Relaxed structures from a DFT study of the Si-terminated fluorite CoSi2(111) / 7 atomic planes of N-terminated rock-salt TaN(111) / Si-terminated fluorite CoSi2(111) junction

They can include metastable forms and reference structures, such as a clean host or a free molecule. Learned potentials proposed many of the starting structures, and made any amorphous part.

The stack (Co72N52Si144Ta39), relaxed in r2SCAN under constraints:
307
Lattice="11.2537 0 0 -5.6269 9.746 0 0 0 46" pbc="T T F"
Si -1.407 3.195 4.958
Si 2.345 3.195 4.958
Si 6.096 3.195 4.958
Si -3.282 6.443 4.958
Si 0.469 6.443 4.958
Si 4.22 6.443 4.958
Si -5.158 9.692 4.958
Si -1.407 9.692 4.958
Si 2.345 9.692 4.958
Co 0.469 2.112 5.73
Co 4.22 2.112 5.73
Co 7.971 2.112 5.73
Co -1.407 5.36 5.73
Co 2.345 5.36 5.73
Co 6.096 5.36 5.73
Co -3.282 8.609 5.73
Co 0.469 8.609 5.73
Co 4.22 8.609 5.73
Si 2.345 1.029 6.501
Si 6.096 1.029 6.501
Si 9.847 1.029 6.501
Si 0.469 4.277 6.501
Si 4.22 4.277 6.501
Si 7.971 4.277 6.501
Si -1.407 7.526 6.501
Si 2.345 7.526 6.501
Si 6.096 7.526 6.501
Si 0.469 2.112 8.032
Si 4.22 2.112 8.032
Si 7.971 2.112 8.032
Si -1.407 5.36 8.032
Si 2.345 5.36 8.032
Si 6.096 5.36 8.032
Si -3.282 8.609 8.032
Si 0.469 8.609 8.032
Si 4.22 8.609 8.032
Co 2.345 1.029 8.803
Co 6.096 1.029 8.803
Co 9.847 1.029 8.803
Co 0.469 4.277 8.803
Co 4.22 4.277 8.803
Co 7.971 4.277 8.803
Co -1.407 7.526 8.803
Co 2.345 7.526 8.803
Co 6.096 7.526 8.803
Si -1.407 3.195 9.575
Si 2.345 3.195 9.575
Si 6.096 3.195 9.575
Si -3.282 6.443 9.575
Si 0.469 6.443 9.575
Si 4.22 6.443 9.575
Si -5.158 9.692 9.575
Si -1.407 9.692 9.575
Si 2.345 9.692 9.575
Si 9.897 1.046 11.068
Si 2.358 1.053 11.088
Si 6.051 1.081 11.118
Si 4.23 4.243 11.113
Si 0.497 4.283 11.085
Si 7.909 4.254 11.128
Si -1.442 7.511 11.071
Si 2.343 7.539 11.053
Si 6.112 7.546 11.06
Co -1.391 3.231 11.796
Co 2.368 9.744 11.799
Co -3.322 6.456 11.937
Co 0.462 6.483 11.923
Co 4.223 6.481 11.916
Co -1.456 9.665 11.886
Co -5.095 9.693 11.951
Co 2.373 3.178 12.103
Co 6.032 3.126 12.271
Si 2.333 5.393 12.445
Si 4.238 8.649 12.409
Si 0.483 8.681 12.416
Si 0.435 2.098 12.543
Si 6.076 5.385 12.523
Si 8.026 2.058 12.628
Si -1.427 5.377 12.562
Si -3.258 8.563 12.718
Si 4.154 1.931 12.843
Si -1.333 3.169 14.003
Si 2.511 9.336 14.06
Si 4.077 5.844 14.155
Si 0.416 6.104 14.207
Si -1.331 9.337 14.161
Si 2.171 2.652 14.35
Si -3.392 6.403 14.267
Si -5.116 9.243 14.251
Co 4.279 7.987 14.523
Si 5.923 2.487 14.571
Co 5.915 4.712 14.634
Co 2.2 4.812 14.579
Co 0.617 8.27 14.571
Co 0.034 1.707 14.779
Si 7.888 3.927 14.789
Co 8.383 1.694 14.912
Co -1.558 5.232 14.853
Co 4.02 1.403 15.446
Si 2.368 7.042 15.528
Co -3.153 8.532 15.457
Si 5.866 6.814 15.608
Si 6.566 0.413 15.722
Si 3.954 3.788 15.664
Si 0.334 4.123 15.663
Si -1.117 7.372 15.72
Si 9.926 0.073 15.779
Si 1.771 0.922 15.883
Ta 8.028 3.675 17.203
N 5.635 6.397 17.316
N 2.398 6.981 17.348
N 7.034 0.236 17.425
N 3.464 3.915 17.385
N 0.312 4.568 17.421
N 4.184 0.987 17.453
N 1.283 1.543 17.477
N -0.593 7.596 17.458
N -3.722 8.462 17.469
N 4.511 9.314 17.47
N 9.374 2.371 17.594
N 6.255 3.161 17.647
N -2.669 5.511 17.58
Ta -1.966 8.947 18.131
Ta 2.251 5.195 18.386
Ta -0.958 5.75 18.537
Ta 4.21 7.308 18.509
Ta -0.152 2.809 18.641
Ta 5.113 4.651 18.583
Ta 1.133 8.294 18.642
Ta -5.029 9.724 18.626
Ta 8.744 0.712 18.668
Ta 5.833 1.507 18.697
Ta 2.955 2.166 18.686
Ta 7.254 6.644 18.659
N 1.657 3.552 19.73
N -2.233 7.276 19.688
N 2.91 8.549 19.734
N 2.525 0.304 19.811
N 0.686 6.425 19.843
N 10.504 1.067 19.87
N 4.53 2.929 19.88
N -1.34 4.247 19.89
N 6.802 4.852 19.89
N 3.562 5.652 19.896
N 5.905 8.049 19.889
N -0.221 9.328 19.858
N 7.626 1.978 19.953
Ta 1.095 1.704 20.887
Ta 5.355 6.222 20.862
Ta 4.3 0.985 21.018
Ta 9.471 2.536 20.963
Ta 6.281 3.088 21.028
Ta 7.288 0.099 21.054
Ta -2.895 5.6 21.062
Ta 4.366 9.155 21.128
Ta 0.47 4.625 21.19
Ta 2.269 7.092 21.226
Ta -0.81 7.567 21.206
Ta -3.494 8.338 21.154
Ta 3.178 3.927 21.271
N -1.066 5.785 22.193
N 8.929 0.812 22.301
N 5.97 1.378 22.327
N 2.818 2.059 22.265
N -0.202 2.892 22.335
N 8.066 3.728 22.304
N 5.01 4.563 22.277
N 7.02 6.669 22.303
N 4.134 7.412 22.29
N 1.019 8.184 22.323
N -5.028 9.665 22.281
N -1.88 9.003 22.357
N 1.954 5.417 22.461
Ta 1.627 3.494 23.483
Ta 3.658 5.615 23.605
Ta -0.169 9.25 23.583
Ta 2.519 0.534 23.738
Ta 7.541 1.874 23.7
Ta -1.533 4.42 23.72
Ta 6.648 4.982 23.652
Ta 5.986 7.943 23.675
Ta -0.613 1.253 23.788
N 9.306 2.511 24.497
N 1.124 1.649 24.561
N 6.322 3.217 24.597
N -2.857 5.549 24.639
N 5.438 6.236 24.564
N -3.629 8.45 24.591
N 7.18 0.208 24.695
N 4.17 0.902 24.698
N 3.288 3.94 24.675
N 0.198 4.624 24.654
N -0.64 7.71 24.747
N 4.659 9.227 24.681
N 2.576 6.857 25.242
Ta 4.568 2.695 25.353
Ta 0.604 6.266 25.506
Ta 2.939 8.788 25.478
Ta -2.394 7.204 25.649
Si 2.954 6.586 27.247
Si 2.955 0.14 27.534
Si 6.646 0.166 27.524
Si 10.496 0.189 27.493
Si 1.045 3.357 27.507
Si 6.639 6.629 27.545
Si 8.571 3.368 27.58
Si -0.831 6.565 27.634
Si 4.816 3.447 27.728
Co 2.949 8.815 27.926
Co 1.093 5.555 28.026
Co 2.941 2.298 28.119
Co -2.733 5.568 28.128
Co -4.54 8.798 28.132
Co -0.827 8.765 28.149
Co -0.808 2.308 28.197
Co 6.675 2.296 28.178
Co 4.765 5.603 28.2
Si 1.084 1.225 28.941
Si 8.561 1.211 28.925
Si -0.811 4.465 28.941
Si 2.899 4.478 28.943
Si 1.108 7.713 28.894
Si 4.798 7.758 28.916
Si 4.794 1.196 28.961
Si 6.681 4.497 28.96
Si -2.714 7.723 28.998
Si 2.934 2.309 30.448
Si 1.066 5.559 30.416
Si -4.567 8.81 30.45
Si 2.938 8.807 30.391
Si -0.81 2.307 30.476
Si 6.69 2.307 30.473
Si -2.696 5.55 30.462
Si 4.802 5.57 30.474
Si -0.809 8.795 30.459
Co 1.07 1.22 31.231
Co 4.81 1.216 31.228
Co 8.561 1.209 31.215
Co -0.81 4.484 31.22
Co 2.926 4.476 31.225
Co 6.682 4.476 31.236
Co -2.688 7.716 31.244
Co 1.079 7.722 31.19
Co 4.801 7.746 31.21
Si 2.94 0.136 31.991
Si 6.688 0.132 31.988
Si 10.439 0.15 31.991
Si 1.057 3.391 31.986
Si 4.805 3.386 31.996
Si 8.565 3.384 31.982
Si -0.8 6.645 31.991
Si 2.939 6.641 31.984
Si 6.675 6.646 31.988
Si 1.054 1.217 33.523
Si 4.805 1.217 33.523
Si 8.556 1.217 33.523
Si -0.822 4.466 33.523
Si 2.93 4.466 33.523
Si 6.681 4.466 33.523
Si -2.697 7.715 33.523
Si 1.054 7.715 33.523
Si 4.805 7.715 33.523
Co 2.93 0.134 34.295
Co 6.681 0.134 34.295
Co 10.432 0.134 34.295
Co 1.054 3.383 34.295
Co 4.805 3.383 34.295
Co 8.556 3.383 34.295
Co -0.822 6.632 34.295
Co 2.93 6.632 34.295
Co 6.681 6.632 34.295
Si -0.822 2.3 35.067
Si 2.93 2.3 35.067
Si 6.681 2.3 35.067
Si -2.697 5.549 35.067
Si 1.054 5.549 35.067
Si 4.805 5.549 35.067
Si -4.573 8.797 35.067
Si -0.822 8.797 35.067
Si 2.93 8.797 35.067
Si 2.93 0.134 36.597
Si 6.681 0.134 36.597
Si 10.432 0.134 36.597
Si 1.054 3.383 36.597
Si 4.805 3.383 36.597
Si 8.556 3.383 36.597
Si -0.822 6.632 36.597
Si 2.93 6.632 36.597
Si 6.681 6.632 36.597
Co -0.822 2.3 37.369
Co 2.93 2.3 37.369
Co 6.681 2.3 37.369
Co -2.697 5.549 37.369
Co 1.054 5.549 37.369
Co 4.805 5.549 37.369
Co -4.573 8.797 37.369
Co -0.822 8.797 37.369
Co 2.93 8.797 37.369
Si 1.054 1.217 38.14
Si 4.805 1.217 38.14
Si 8.556 1.217 38.14
Si -0.822 4.466 38.14
Si 2.93 4.466 38.14
Si 6.681 4.466 38.14
Si -2.697 7.715 38.14
Si 1.054 7.715 38.14
Si 4.805 7.715 38.14

The stack (Co72N52Si144Ta39), relaxed in r2SCAN under constraints:
307
Lattice="11.2537 0 0 -5.6269 9.746 0 0 0 46" pbc="T T F"
Si -1.407 3.195 4.958
Si 2.345 3.195 4.958
Si 6.096 3.195 4.958
Si -3.282 6.443 4.958
Si 0.469 6.443 4.958
Si 4.22 6.443 4.958
Si -5.158 9.692 4.958
Si -1.407 9.692 4.958
Si 2.345 9.692 4.958
Co 0.469 2.112 5.73
Co 4.22 2.112 5.73
Co 7.971 2.112 5.73
Co -1.407 5.36 5.73
Co 2.345 5.36 5.73
Co 6.096 5.36 5.73
Co -3.282 8.609 5.73
Co 0.469 8.609 5.73
Co 4.22 8.609 5.73
Si 2.345 1.029 6.501
Si 6.096 1.029 6.501
Si 9.847 1.029 6.501
Si 0.469 4.277 6.501
Si 4.22 4.277 6.501
Si 7.971 4.277 6.501
Si -1.407 7.526 6.501
Si 2.345 7.526 6.501
Si 6.096 7.526 6.501
Si 0.469 2.112 8.032
Si 4.22 2.112 8.032
Si 7.971 2.112 8.032
Si -1.407 5.36 8.032
Si 2.345 5.36 8.032
Si 6.096 5.36 8.032
Si -3.282 8.609 8.032
Si 0.469 8.609 8.032
Si 4.22 8.609 8.032
Co 2.345 1.029 8.803
Co 6.096 1.029 8.803
Co 9.847 1.029 8.803
Co 0.469 4.277 8.803
Co 4.22 4.277 8.803
Co 7.971 4.277 8.803
Co -1.407 7.526 8.803
Co 2.345 7.526 8.803
Co 6.096 7.526 8.803
Si -1.407 3.195 9.575
Si 2.345 3.195 9.575
Si 6.096 3.195 9.575
Si -3.282 6.443 9.575
Si 0.469 6.443 9.575
Si 4.22 6.443 9.575
Si -5.158 9.692 9.575
Si -1.407 9.692 9.575
Si 2.345 9.692 9.575
Si 2.362 1.039 11.105
Si 6.088 1.02 11.109
Si 9.841 1.025 11.107
Si 0.471 4.297 11.11
Si 4.205 4.282 11.11
Si 7.961 4.273 11.098
Si -1.407 7.535 11.112
Si 2.334 7.531 11.101
Si 6.075 7.526 11.109
Co -1.403 3.194 11.86
Co 2.338 3.211 11.893
Co 6.072 3.187 11.859
Co -3.298 6.448 11.856
Co 4.186 6.444 11.886
Co 0.474 6.469 11.898
Co -5.151 9.698 11.851
Co -1.396 9.691 11.918
Co 2.337 9.68 11.882
Si 0.466 2.116 12.636
Si 7.958 2.109 12.607
Si -1.408 5.373 12.6
Si 6.073 5.36 12.615
Si -3.283 8.606 12.637
Si 4.216 8.61 12.632
Si 4.206 2.116 12.677
Si 2.326 5.374 12.698
Si 0.479 8.617 12.71
Si -1.406 3.191 14.127
Si 6.054 3.195 14.132
Si -3.31 6.461 14.13
Si -5.157 9.689 14.096
Si 2.333 3.23 14.164
Si 0.481 6.492 14.193
Si 4.193 6.456 14.17
Si -1.371 9.695 14.205
Si 2.354 9.703 14.17
Co 7.952 2.122 14.885
Co -1.404 5.392 14.87
Co 6.045 5.359 14.898
Co 4.26 8.632 14.935
Co 0.468 2.114 14.97
Co -3.29 8.59 14.959
Co 4.195 2.15 15.057
Co 2.305 5.39 15.135
Co 0.525 8.636 15.178
Si 7.958 4.307 15.355
Si 2.346 0.975 15.46
Si 9.82 1.057 15.514
Si 0.388 4.283 15.549
Si 6.089 7.499 15.543
Si 6.105 1.098 15.594
Si 4.228 4.303 15.633
Si -1.404 7.524 15.583
Si 2.484 7.565 15.775
Ta 0.579 0.236 17.508
Ta 2.996 2.326 17.574
Ta 2.077 5.472 17.595
Ta 0.864 8.706 17.649
Ta 8.013 4.048 17.84
N 2.422 7.446 17.787
N 3.398 4.187 18.181
N 1.128 1.959 18.28
N 7.13 0.618 18.407
N 9.381 2.795 18.392
N 0.337 5.013 18.356
N -3.723 8.81 18.44
N 4.174 1.193 18.505
N 6.241 3.54 18.482
N -2.77 5.794 18.492
N 5.392 6.552 18.529
N -0.694 7.99 18.507
N 4.547 9.54 18.458
Ta 5.901 1.837 19.352
Ta -0.901 6.151 19.356
Ta -4.074 7.135 19.432
Ta 4.169 7.781 19.413
Ta 8.921 1.137 19.531
Ta -0.143 3.159 19.494
Ta 4.908 4.85 19.617
Ta -2.05 9.242 19.641
N 3.401 6.115 20.54
N -0.543 1.458 20.628
N 7.579 2.235 20.717
N -1.39 4.579 20.742
N -2.374 7.408 20.65
N 4.589 3.06 20.795
N 6.593 5.255 20.819
N 5.73 8.188 20.805
N 2.825 9.027 20.823
N 5.295 0.106 20.871
N 2.445 0.726 20.908
N 1.428 3.693 20.896
N 0.467 6.774 20.919
Ta 1.085 1.863 21.818
Ta 9.363 2.839 21.835
Ta 5.185 6.439 21.936
Ta 4.193 1.451 22.028
Ta 6.382 3.322 22.026
Ta 3.197 4.431 21.957
Ta -2.992 5.91 21.964
Ta 2.304 7.233 21.968
Ta -3.688 8.65 21.983
Ta 4.482 9.699 21.962
Ta 7.025 0.56 22.078
Ta 0.326 5.04 22.051
Ta -0.893 7.971 22.06
N -1.221 6.118 23.093
N 0.89 8.536 23.129
N 8.922 1.089 23.192
N 2.776 2.563 23.205
N -0.251 3.193 23.192
N 8.022 4.107 23.235
N 6.982 6.942 23.234
N 4.041 7.809 23.193
N -1.994 9.369 23.241
N 0.629 0.261 23.258
N 4.976 4.71 23.318
N 1.825 5.684 23.34
N 5.667 1.738 23.417
Ta 7.531 2.176 24.356
Ta 1.51 3.829 24.39
Ta 5.733 8.204 24.448
Ta 3.505 5.928 24.515
Ta -1.631 4.706 24.638
Ta -0.145 9.534 24.609
Ta 2.36 0.611 24.725
Ta -0.703 1.592 24.723
Ta 6.556 5.301 24.689
Ta 4.541 2.944 24.841
N 1.077 2.006 25.411
N 9.284 2.855 25.413
N 4.056 1.187 25.541
N 6.276 3.528 25.516
N 3.207 4.235 25.509
N 0.12 4.935 25.548
N 5.325 6.556 25.485
N -3.784 8.701 25.55
N 7.111 0.481 25.583
N -2.915 5.833 25.594
N 4.562 9.551 25.575
N -0.742 7.983 25.665
N 2.468 7.143 26.112
Ta 0.518 6.563 26.436
Ta 2.85 9.086 26.364
Ta -2.506 7.502 26.585
Si 2.856 6.865 28.14
Si 2.825 0.458 28.44
Si 6.523 0.475 28.408
Si 10.369 0.474 28.402
Si 0.934 3.648 28.419
Si 6.512 6.907 28.438
Si 4.668 3.677 28.452
Si 8.425 3.654 28.473
Si -0.946 6.863 28.556
Co 2.825 9.095 28.825
Co 0.982 5.858 28.927
Co -2.852 5.859 29.034
Co -4.67 9.077 29.046
Co -0.938 2.598 29.098
Co 2.798 2.6 29.109
Co 6.547 2.59 29.109
Co 4.645 5.849 29.067
Co -0.958 9.065 29.055
Si 4.666 1.504 29.849
Si 8.434 1.497 29.825
Si -0.934 4.754 29.842
Si 2.793 4.763 29.847
Si 6.534 4.768 29.842
Si 0.979 8.018 29.798
Si 4.67 8.02 29.806
Si 0.942 1.504 29.855
Si -2.838 8.019 29.9
Si 0.941 5.854 31.312
Si 2.811 9.096 31.286
Si -0.944 2.597 31.378
Si 2.801 2.604 31.384
Si 6.557 2.601 31.383
Si -2.83 5.841 31.357
Si 4.67 5.852 31.353
Si -4.702 9.096 31.357
Si -0.94 9.092 31.359
Co 0.928 1.505 32.143
Co 4.681 1.509 32.138
Co 8.431 1.499 32.119
Co -0.939 4.778 32.121
Co 2.795 4.776 32.141
Co 6.55 4.772 32.14
Co -2.817 8.007 32.148
Co 0.948 8.018 32.094
Co 4.668 8.027 32.106
Si 2.806 0.427 32.892
Si 6.558 0.425 32.89
Si 10.301 0.431 32.893
Si 0.924 3.684 32.887
Si 4.674 3.684 32.887
Si 8.436 3.678 32.881
Si -0.929 6.938 32.888
Si 2.806 6.939 32.885
Si 6.543 6.94 32.888
Si 0.916 1.516 34.425
Si 4.667 1.516 34.425
Si 8.418 1.516 34.425
Si -0.96 4.765 34.425
Si 2.792 4.765 34.425
Si 6.543 4.765 34.425
Si -2.835 8.014 34.425
Si 0.916 8.014 34.425
Si 4.667 8.014 34.425
Co 2.792 0.433 35.197
Co 6.543 0.433 35.197
Co 10.294 0.433 35.197
Co 0.916 3.682 35.197
Co 4.667 3.682 35.197
Co 8.418 3.682 35.197
Co -0.96 6.931 35.197
Co 2.792 6.931 35.197
Co 6.543 6.931 35.197
Si -0.96 2.599 35.969
Si 2.792 2.599 35.969
Si 6.543 2.599 35.969
Si -2.835 5.848 35.969
Si 0.916 5.848 35.969
Si 4.667 5.848 35.969
Si -4.711 9.096 35.969
Si -0.96 9.096 35.969
Si 2.792 9.096 35.969
Si 2.792 0.433 37.499
Si 6.543 0.433 37.499
Si 10.294 0.433 37.499
Si 0.916 3.682 37.499
Si 4.667 3.682 37.499
Si 8.418 3.682 37.499
Si -0.96 6.931 37.499
Si 2.792 6.931 37.499
Si 6.543 6.931 37.499
Co -0.96 2.599 38.271
Co 2.792 2.599 38.271
Co 6.543 2.599 38.271
Co -2.835 5.848 38.271
Co 0.916 5.848 38.271
Co 4.667 5.848 38.271
Co -4.711 9.096 38.271
Co -0.96 9.096 38.271
Co 2.792 9.096 38.271
Si 0.916 1.516 39.042
Si 4.667 1.516 39.042
Si 8.418 1.516 39.042
Si -0.96 4.765 39.042
Si 2.792 4.765 39.042
Si 6.543 4.765 39.042
Si -2.835 8.014 39.042
Si 0.916 8.014 39.042
Si 4.667 8.014 39.042

The stack (Co72N52Si144Ta39), relaxed in r2SCAN under constraints:
307
Lattice="11.2537 0 0 -5.6269 9.746 0 0 0 46" pbc="T T F"
Si -1.407 3.195 4.958
Si 2.345 3.195 4.958
Si 6.096 3.195 4.958
Si -3.282 6.443 4.958
Si 0.469 6.443 4.958
Si 4.22 6.443 4.958
Si -5.158 9.692 4.958
Si -1.407 9.692 4.958
Si 2.345 9.692 4.958
Co 0.469 2.112 5.73
Co 4.22 2.112 5.73
Co 7.971 2.112 5.73
Co -1.407 5.36 5.73
Co 2.345 5.36 5.73
Co 6.096 5.36 5.73
Co -3.282 8.609 5.73
Co 0.469 8.609 5.73
Co 4.22 8.609 5.73
Si 2.345 1.029 6.501
Si 6.096 1.029 6.501
Si 9.847 1.029 6.501
Si 0.469 4.277 6.501
Si 4.22 4.277 6.501
Si 7.971 4.277 6.501
Si -1.407 7.526 6.501
Si 2.345 7.526 6.501
Si 6.096 7.526 6.501
Si 0.469 2.112 8.032
Si 4.22 2.112 8.032
Si 7.971 2.112 8.032
Si -1.407 5.36 8.032
Si 2.345 5.36 8.032
Si 6.096 5.36 8.032
Si -3.282 8.609 8.032
Si 0.469 8.609 8.032
Si 4.22 8.609 8.032
Co 2.345 1.029 8.803
Co 6.096 1.029 8.803
Co 9.847 1.029 8.803
Co 0.469 4.277 8.803
Co 4.22 4.277 8.803
Co 7.971 4.277 8.803
Co -1.407 7.526 8.803
Co 2.345 7.526 8.803
Co 6.096 7.526 8.803
Si -1.407 3.195 9.575
Si 2.345 3.195 9.575
Si 6.096 3.195 9.575
Si -3.282 6.443 9.575
Si 0.469 6.443 9.575
Si 4.22 6.443 9.575
Si -5.158 9.692 9.575
Si -1.407 9.692 9.575
Si 2.345 9.692 9.575
Si 2.363 1.025 11.11
Si 6.093 1.01 11.11
Si 9.841 1.016 11.108
Si 0.473 4.286 11.11
Si 4.209 4.274 11.11
Si 7.962 4.263 11.098
Si -1.404 7.525 11.112
Si 2.335 7.524 11.105
Si 6.078 7.516 11.107
Co -1.405 3.185 11.86
Co 2.345 3.196 11.889
Co 6.074 3.174 11.859
Co -3.294 6.436 11.854
Co 4.188 6.439 11.882
Co 0.476 6.458 11.898
Co -5.151 9.683 11.852
Co -1.391 9.68 11.919
Co 2.339 9.671 11.885
Si 0.466 2.103 12.627
Si 7.96 2.097 12.617
Si 6.076 5.349 12.608
Si -1.406 5.362 12.607
Si -3.28 8.594 12.639
Si 4.214 8.6 12.65
Si 4.212 2.102 12.679
Si 2.33 5.359 12.69
Si 0.484 8.604 12.716
Si -1.402 3.175 14.126
Si 6.063 3.17 14.131
Si -3.3 6.445 14.127
Si -5.157 9.668 14.098
Si 2.335 3.203 14.159
Si 4.194 6.446 14.164
Si 0.486 6.47 14.193
Si -1.364 9.669 14.207
Si 2.362 9.687 14.176
Co 0.472 2.082 14.948
Co 7.959 2.107 14.906
Co 6.048 5.341 14.883
Co -1.398 5.37 14.881
Co -3.293 8.569 14.961
Co 4.267 8.618 14.971
Co 4.205 2.123 15.065
Co 2.313 5.361 15.112
Co 0.534 8.609 15.181
Si 7.956 4.297 15.359
Si 2.358 0.952 15.469
Si 9.827 1.046 15.524
Si 0.398 4.242 15.548
Si 6.094 7.472 15.542
Si 6.117 1.072 15.617
Si 4.23 4.28 15.595
Si -1.403 7.505 15.591
Si 2.492 7.52 15.785
Ta 0.737 0.069 17.37
Ta 3.058 2.212 17.559
Ta 2.049 5.386 17.583
Ta 0.875 8.637 17.65
Ta 8.085 3.921 17.829
N 2.399 7.338 17.795
N 3.413 4.147 18.21
N 1.136 1.876 18.299
N 7.208 0.528 18.397
N 4.256 1.073 18.412
N 0.333 4.899 18.419
N -3.709 8.64 18.393
N 9.439 2.668 18.455
N 6.347 3.446 18.52
N -2.75 5.668 18.518
N -0.691 7.856 18.468
N 4.614 9.433 18.483
N 5.41 6.403 18.567
Ta 8.932 0.997 19.389
Ta 5.032 4.639 19.413
Ta -0.87 6.127 19.391
Ta 7.204 6.977 19.361
Ta 0.055 2.985 19.456
Ta 4.254 7.81 19.504
Ta 5.851 1.622 19.566
Ta -2.01 9.204 19.659
N 2.382 0.628 20.742
N 4.588 2.996 20.722
N -2.414 7.301 20.746
N 5.473 0.011 20.808
N -0.655 1.468 20.78
N 7.635 2.026 20.784
N -1.364 4.425 20.8
N 3.721 5.946 20.838
N 5.85 8.065 20.79
N 2.894 8.862 20.763
N 1.446 3.64 20.862
N 6.645 5.237 20.879
N 0.538 6.634 20.858
Ta 3.103 4.131 21.839
Ta 4.039 1.348 21.913
Ta 1.18 1.711 21.919
Ta -2.778 5.462 21.942
Ta 2.193 7.148 21.918
Ta -0.714 8.08 21.896
Ta 9.199 2.759 21.972
Ta 6.452 3.38 21.963
Ta -3.731 8.647 21.996
Ta 4.668 9.434 21.985
Ta 7.284 0.265 22.121
Ta 0.247 4.94 22.215
Ta 5.371 6.399 22.244
N 5.824 1.612 23.107
N 4.945 4.502 23.144
N -1.202 6.32 23.172
N -2.046 9.198 23.249
N 9.077 0.992 23.291
N 2.804 2.414 23.264
N -0.254 3.078 23.273
N 2.146 5.479 23.283
N 7.253 6.867 23.274
N 4.028 7.748 23.252
N 0.985 8.204 23.281
N 0.732 0.257 23.369
N 8.049 4.018 23.403
Ta 7.519 2.176 24.359
Ta 1.599 3.659 24.388
Ta 5.86 8.274 24.428
Ta 2.733 8.966 24.423
Ta -0.179 9.631 24.351
Ta 4.671 2.912 24.502
Ta -1.34 4.539 24.525
Ta 6.538 5.231 24.53
Ta 3.885 5.968 24.563
Ta 0.577 6.491 24.57
Ta -2.418 7.154 24.723
Ta -0.748 1.664 24.814
Ta 2.4 0.627 24.934
N 4.213 1.183 25.377
N 1.083 1.986 25.472
N -3.665 8.546 25.485
N 7.004 0.443 25.613
N 6.301 3.394 25.593
N 3.396 4.115 25.578
N 2.392 7.196 25.602
N -0.685 7.922 25.552
N 4.528 9.531 25.588
N 9.156 2.864 25.749
N 0.389 4.771 25.816
N -2.885 5.436 25.796
N 5.545 6.581 25.827
Si 8.25 3.973 26.967
Si 4.015 3.979 27.239
Si 10.128 0.277 27.314
Si 6.423 0.648 27.307
Si -1.034 7.648 27.274
Si 0.584 3.901 27.366
Si 6.33 7.138 27.369
Si 2.489 7.247 27.362
Si 2.587 0.645 27.626
Co 6.247 3.094 27.562
Co -1.273 2.592 27.659
Co -2.813 6.195 27.724
Co 4.423 6.031 27.999
Co 0.498 6.101 28.018
Co 2.382 2.842 28.188
Co -4.881 9.193 28.229
Co 2.586 9.375 28.34
Co -1.061 9.538 28.382
Si 8.039 1.88 28.587
Si 4.455 1.977 28.563
Si 0.555 1.64 28.707
Si -1.263 4.792 28.714
Si 6.401 5.039 28.687
Si 2.445 5.067 28.737
Si 4.44 8.131 28.84
Si -2.937 8.217 28.811
Si 0.726 8.216 28.859
Si 6.274 2.795 30.124
Si -1.245 2.659 30.158
Si -3.05 5.981 30.19
Si 0.611 5.947 30.308
Si 4.41 5.936 30.289
Si 2.519 2.703 30.387
Si -4.977 9.161 30.436
Si -1.219 9.112 30.526
Si 2.524 9.116 30.514
Co 4.461 1.604 30.865
Co 8.108 1.61 30.863
Co 0.617 1.622 31.011
Co -1.252 4.791 30.973
Co 2.521 4.865 31.015
Co 6.324 4.879 30.964
Co -3.102 8.07 31.089
Co 0.651 8.055 31.127
Co 4.411 8.08 31.1
Si 2.533 0.546 31.829
Si 10.006 0.553 31.837
Si 8.142 3.744 31.825
Si 0.636 3.784 31.833
Si 4.437 3.771 31.804
Si -1.238 6.942 31.848
Si 6.286 0.542 31.852
Si 2.543 6.981 31.864
Si 6.285 6.99 31.852
Si 0.647 1.595 33.352
Si 4.398 1.595 33.352
Si 8.149 1.595 33.352
Si -1.229 4.844 33.352
Si 2.523 4.844 33.352
Si 6.274 4.844 33.352
Si -3.104 8.093 33.352
Si 0.647 8.093 33.352
Si 4.398 8.093 33.352
Co 2.523 0.512 34.124
Co 6.274 0.512 34.124
Co 10.025 0.512 34.124
Co 0.647 3.761 34.124
Co 4.398 3.761 34.124
Co 8.149 3.761 34.124
Co -1.229 7.01 34.124
Co 2.523 7.01 34.124
Co 6.274 7.01 34.124
Si -1.229 2.678 34.896
Si 2.523 2.678 34.896
Si 6.274 2.678 34.896
Si -3.104 5.927 34.896
Si 0.647 5.927 34.896
Si 4.398 5.927 34.896
Si -4.98 9.175 34.896
Si -1.229 9.175 34.896
Si 2.523 9.175 34.896
Si 2.523 0.512 36.426
Si 6.274 0.512 36.426
Si 10.025 0.512 36.426
Si 0.647 3.761 36.426
Si 4.398 3.761 36.426
Si 8.149 3.761 36.426
Si -1.229 7.01 36.426
Si 2.523 7.01 36.426
Si 6.274 7.01 36.426
Co -1.229 2.678 37.198
Co 2.523 2.678 37.198
Co 6.274 2.678 37.198
Co -3.104 5.927 37.198
Co 0.647 5.927 37.198
Co 4.398 5.927 37.198
Co -4.98 9.175 37.198
Co -1.229 9.175 37.198
Co 2.523 9.175 37.198
Si 0.647 1.595 37.969
Si 4.398 1.595 37.969
Si 8.149 1.595 37.969
Si -1.229 4.844 37.969
Si 2.523 4.844 37.969
Si 6.274 4.844 37.969
Si -3.104 8.093 37.969
Si 0.647 8.093 37.969
Si 4.398 8.093 37.969
